- AlBGaN3 (space group C222_1): DFT-PBE electron effective mass 0.38 electron masses